Computed values

* ordered Mg$_{0.5}$Cd$_{0.5}$SnO$_3$ (R3, rhombohedral): PET-MAD-S 1.6 (machine-learned potential) lowest optical phonon at the zone centre (negative if imaginary) 121.3 cm⁻¹
* ordered W$_{0.5}$Mo$_{0.5}$Se$_3$ (P4mm, tetragonal): PET-OMAD-S (machine-learned potential) lowest optical phonon at the zone centre (negative if imaginary) -65.29 cm⁻¹
* wurtzite gallium nitride (P6$_3$mc, hexagonal), under biaxial strain of +1.5% in the (0001) plane, other dimensions fixed: vdW-DF2 lowest optical phonon at the zone centre (negative if imaginary) 125.8 cm⁻¹
* ordered MgSn$_{0.5}$Si$_{0.5}$O$_3$ (R3, rhombohedral): r2SCAN meta-GGA lowest optical phonon at the zone centre (negative if imaginary) 203.3 cm⁻¹
* wurtzite cadmium sulfide (P6$_3$mc, hexagonal): CHGNet 0.3.0+D3(BJ) (machine-learned potential) lowest optical phonon at the zone centre (negative if imaginary) 64.01 cm⁻¹
* titanium (Ti) (P6/mmm, hexagonal), (10-10)-plane biaxial strain: +1%: MEAM (force field) lowest optical phonon at the zone centre (negative if imaginary) 90.60 cm⁻¹
* SnSiO4 (P2): MACE-MPA-0 (machine-learned potential) lowest optical phonon at the zone centre (negative if imaginary) 59.06 cm⁻¹
* ordered Sn$_{0.25}$Si$_{0.75}$C (Amm2, orthorhombic): SevenNet-l3i5 (machine-learned potential) lowest optical phonon at the zone centre (negative if imaginary) 150.9 cm⁻¹
* carbon (C), atomically thin sheet, in-plane ε$_{xx}$ = ε$_{yy}$ = +1.6%: DFT (PBE) lowest optical phonon at the zone centre (negative if imaginary) 870.2 cm⁻¹
* InS (P-6m2), -1.5% biaxial strain in the (0001) plane: DFT-LDA lowest optical phonon at the zone centre (negative if imaginary) 22.61 cm⁻¹
* YLuAl₂O₆ (#164): DFT (PBE) lowest optical phonon at the zone centre (negative if imaginary) 94.37 cm⁻¹, mean electronic relative permittivity 3.753
* δ′-NbN (P63/mmc), +0.8% uniaxial strain along [0001]: DFT (PBE) lowest optical phonon at the zone centre (negative if imaginary) 165.5 cm⁻¹
* H$_2$MnO$_2$, atomically thin sheet: PW91 lowest optical phonon at the zone centre (negative if imaginary) 220.9 cm⁻¹
* K$_2$PdC$_2$ (P-3m1, trigonal): DFT (PBEsol) lowest optical phonon at the zone centre (negative if imaginary) 52.66 cm⁻¹
* HfTaGe2 (P4/mmm): DFT (PBEsol) lowest optical phonon at the zone centre (negative if imaginary) 49.26 cm⁻¹
* ordered AlP$_{0.6}$As$_{0.4}$ (R3m, rhombohedral): PET-OMat-S (machine-learned potential) lowest optical phonon at the zone centre (negative if imaginary) 57.63 cm⁻¹